r2SCAN meta-GGA predicts that cubic ZrFeCo4 (space group F-43m, No. 216) (biaxially strained by -2.4% in the (001) plane) has a mean atomic volume of 12.6 Å^3/atom.

PET-OMat-S (machine-learned potential) gives Co4PdPt3 (space group Cm) (+1.5% shear strain between [100] and [010]) a shear stress of 1.048 GPa.